First-principles data

## PaMn2Li3Se6 [#12]
r2SCAN results
field gradient Vzz (Mn): 0.31 ×10²¹ V/m²
field gradient's asymmetry (Mn): 0.23
quadrupole coupling size (Mn): 2.50 MHz
highest NQR line (Mn): 0.741 MHz

## Pt6MnGe [#123]
r2SCAN results
largest spin moment within a sphere: 4.19 μB

## Pt6Y2Si [#12]
r2SCAN results
remark: metallic, and in good metals electrons carry most of the heat
bulk over shear modulus: 3.01
longitudinal sound speed: 4.21 km/s
transverse sound speed: 2.02 km/s
mean sound speed: 2.27 km/s
Debye temperature: 260 K
minimum lattice thermal conductivity: 0.68 W/(m K)

## ZrHf3BN3 [#221]
r2SCAN results
shear modulus: 175 GPa
Young's modulus: 425 GPa
Poisson ratio: 0.21
density: 11.5 g/cm³
hydrostatic bulk modulus: 246 GPa
universal anisotropy index: 0.06

## Ba5Si2N6 [#12]
r2SCAN shifted to the HSE06 gap results
refractive index at 589 nm (at 32° from c): 2.45
refractive index at 589 nm (at 45° from a): 2.55
refractive index at 589 nm (along b): 2.64

## KAgMnI4 [I-4]
r2SCAN+SOC results
magnetic anisotropy constant: 0.45 MJ/m³
magnetic anisotropy energy: 0.76 meV per magnetic atom

## Zn2Au8Cu3 [#65]
r2SCAN results
resistivity times mean free path along worst axis: 14.2 ×10⁻¹⁶ Ω m²

## Pt4MgY2Si3 [#115]
r2SCAN results
wavelength (dip in reflectance): 410 nm
reflectance (dip in reflectance): 33 %

## Ga3Ir2Ba [#63]
r2SCAN results
interband ε2 (0.5 eV): 51
interband ε2 (0.75 eV): 52
interband ε2 (1 eV): 42
interband ε2 (1.25 eV): 30
interband ε2 (1.5 eV): 23
interband ε2 (2 eV): 13

## B2 AgYb
r2SCAN results
absorption of a small sphere in water (400 to 700 nm): 38 μm²/μm³
absorption of a small sphere in water (700 to 1350 nm): 5.7 μm²/μm³

## C22H32N4O4 [#2]
HSE06 results
calculated band gap: 4.31 eV

## InBr2 [#52]
r2SCAN+rVV10 results
shear modulus: 5.7 GPa
Young's modulus: 15.2 GPa
Poisson ratio: 0.34
density: 4.40 g/cm³
hydrostatic bulk modulus: 15.4 GPa
universal anisotropy index: 0.70
experiment: density 4.22 g/cm³ (orthorhombic, 298 K)